Calculated properties

S2Ti, isolated sheet by DFT (LDA) (remark: without LO-TO splitting) -> ω_max(Γ) 384 cm⁻¹
tetragonal ordered GaP0.5Sb0.5 in No. 115, +0.5% biaxial strain in the (001) plane by PET-MAD-S 1.6 (machine-learned potential) -> min. optical phonon freq. at Γ (imag. as negative) 78.99 cm⁻¹